Calculated properties

At the r2SCAN level, a defect pair of a La substitutional on Al and an O vacancy in α-alumina (R3̄c, rhombohedral) (charge-state-specific ground-state geometry) (remark: not checked against measurements) shows an E(2+/1+) - E_VBM of 3.37 eV, a ∂(ε(+2/+1) − E_VBM)/∂P of -10 meV/GPa and a d(EC − ET)/dp, +2/+1 level of 60 meV/GPa.
At the r2SCAN level, a defect pair of a Ga substitutional on Si and a Ga substitutional on Si in 4H-silicon carbide (charge-state-specific ground-state geometry) (remark: the pair may not be bound; not checked against measurements) shows an E(1−/2−) - E_VBM of 0.86 eV, a ∂(ε(-1/-2) − E_VBM)/∂P of 4 meV/GPa and a d(EC − ET)/dp, -1/-2 level of -2 meV/GPa.
At the DD-r2SCAN level, a W substitutional on Hf in hafnium oxide (Pca2₁, orthorhombic) (total magnetic moment 0 μB for q = -4 and 1 μB for q = -5) (remark: one charge is never the lowest (negative U); an unsure charge correction; the host itself traps this carrier about as well) shows an E(4−/5−) - E_VBM of 6.23 eV and an E_CBM - E(4−/5−) of 0.64 eV.